Simulation summary

When a (10-14)-oriented Sn₃GaPd₂ surface (R-3m) is calculated with DFT-r2SCAN, the surface formation energy is 0.6 J/m^2.